Computed values

- Zn6PdRhBa2 (Fm-3m): r2SCAN meta-GGA DOS at the Fermi level 0.31 per eV per atom